First-principles data

MnSn2 (space group I4/mcm), -1.2% biaxial strain in the (110) plane by DFT (PBEsol) => DOS within ~0.2 eV of EF 0.518 states/eV per atom, spin polarisation near the Fermi level -32.19 %, maximum local spin moment 2.196 μ_B, total energy per atom referenced to zero strain 4.382 meV atom⁻¹, direction-averaged in-plane stress σip (positive for tension) -2.961 GPa; vs lab value: unstrained MnSn2 (tetragonal, I4/mcm): ordered moment = 2.3 μB (for Mn, neutron diffraction)
CeMnNiGe2 (space group I-4m2, no. 119) by DFT (r2SCAN) => theoretical band gap 0.00 eV
ordered Sn2.5Si0.5N4 (space group R-3m, no. 166) by DFT (r2SCAN) => electron effective mass 0.14 m_0
Si2PN3 (space group P21) by DFT (LDA) => hole effective mass (harmonic mean over directions) 0.743 m_0